At the LDA+SOC level, Fr2NaInF6 (space group Fm-3m, no. 225) shows a lowest zone-centre optic mode frequency (negative when imaginary) of 62.40 cm^-1.
At the DFT-r2SCAN level, Heusler TiCo2Al (space group Fm-3m) (+1% uniaxial strain along [110]) shows a lowest zone-centre optic mode frequency (negative when imaginary) of 230.8 cm^-1.
At the SevenNet-l3i5 (machine-learned potential) level, AuNi5Sn2 (space group I4/mmm, no. 139) shows a lowest zone-centre optic mode frequency (negative when imaginary) of 40.54 cm^-1.
According to MACE-MPA-0+D3(BJ) (machine-learned potential), chalcopyrite CuGaTe2 (space group I-42d) has a lowest zone-centre optic mode frequency (negative when imaginary) of 56.98 cm^-1.
According to DFT-r2SCAN, Nb2V3Al (space group R-3m, no. 166) (biaxial ε∥ = +2.4%, (11-20) plane) has a lowest zone-centre optic mode frequency (negative when imaginary) of 124.3 cm^-1.
At the HISS level, iron telluride (space group P63/mmc, no. 194) (using the PdTe cell parameters) shows a lowest zone-centre optic mode frequency (negative when imaginary) of 119.4 cm^-1.
At the DFT-r2SCAN level, strontium aluminum niobate (space group I4/m, no. 87) (remark: doubtful) shows a lowest zone-centre optic mode frequency (negative when imaginary) of 43.63 cm^-1, an average ε∞ of 4.237 and a mean long-wavelength refractive index of 2.058.
According to PET-OMat-S (machine-learned potential), VMnAl2 (space group F-43m) (-3% uniaxial strain along [110], other dimensions held) has a lowest zone-centre optic mode frequency (negative when imaginary) of 193.0 cm^-1.
At the PET-OMat-S+D3(BJ) (machine-learned potential) level, BeCd4Se5 (space group I-4, no. 82) shows a lowest zone-centre optic mode frequency (negative when imaginary) of 49.31 cm^-1, an average lattice thermal conductivity at 300 K of 3.836 W/(m K), a lattice thermal conductivity perpendicular to the c axis at 300 K of 3.891 W/(m K), a κL,c(300 K) of 3.724 W/(m K) and a κl,avg (300 K, no isotope scattering) of 3.901 W/(m K).
At the DFT-PBEsol level, In6P2AsSb3 (space group P3m1) shows a lowest zone-centre optic mode frequency (negative when imaginary) of 23.83 cm^-1.
According to DFT-PBEsol, InBSb2 (space group C222) has a lowest zone-centre optic mode frequency (negative when imaginary) of 22.88 cm^-1.
At the optPBE-vdW level, RbAuF6 (space group R-3m, no. 166) shows a lowest zone-centre optic mode frequency (negative when imaginary) of -59.30 cm^-1.
According to DFT-PBEsol, wurtzite cadmium selenide (space group P63mc, no. 186) (-0.75% axial strain in the [11-20] direction) has a lowest zone-centre optic mode frequency (negative when imaginary) of 32.66 cm^-1.
According to PET-OMAD-S+D3(BJ) (machine-learned potential), Ga3AlAs4 (space group R3m, no. 160) has a lowest zone-centre optic mode frequency (negative when imaginary) of 45.40 cm^-1, an average lattice thermal conductivity at 300 K of 27.14 W/(m K), a lattice thermal conductivity perpendicular to the c axis at 300 K of 29.57 W/(m K) and a κl,avg (300 K, no isotope scattering) of 27.52 W/(m K).
According to PET-OMAD-S (machine-learned potential), HfZr4Ag (space group P4/mmm, no. 123) has a lowest zone-centre optic mode frequency (negative when imaginary) of 58.58 cm^-1.
According to vdW-DF2, AlSc3Ru2 (space group P4/mmm, no. 123) has a lowest zone-centre optic mode frequency (negative when imaginary) of 99.55 cm^-1.
According to WC, L12 Pt3Sn has a lowest zone-centre optic mode frequency (negative when imaginary) of 92.62 cm^-1.
At the DFT-r2SCAN level, In4N2PAs (space group Pm, no. 6) (+4.5% shear deformation between [010] and [001]) shows a lowest zone-centre optic mode frequency (negative when imaginary) of 43.86 cm^-1.
According to DFT-PBEsol, MoCr7 (space group I4/mmm, no. 139) (biaxial ε∥ = -2%, (001) plane) has a lowest zone-centre optic mode frequency (negative when imaginary) of 186.1 cm^-1.
At the DFT-r2SCAN level, K2CuF2Br2 (space group C2/m, no. 12) shows a lowest zone-centre optic mode frequency (negative when imaginary) of -51.53 cm^-1.
At the MACE-MPA-0 (machine-learned potential) level, Sr2NbO4 (space group I4/mmm, no. 139) (using the Ba2NbO4 cell parameters) shows a lowest zone-centre optic mode frequency (negative when imaginary) of -57.06 cm^-1.
At the DFT (LDA) level, NiAgBi4 (space group P4/mmm, no. 123) shows a lowest zone-centre optic mode frequency (negative when imaginary) of 42.74 cm^-1.
According to PET-MAD-S 1.6 (machine-learned potential), Ta2VC2Si (space group I4mm) has a lowest zone-centre optic mode frequency (negative when imaginary) of 78.14 cm^-1.
According to DFT-PBEsol, MgYAu2Zn2 (space group P-3m1) has a lowest zone-centre optic mode frequency (negative when imaginary) of 64.55 cm^-1.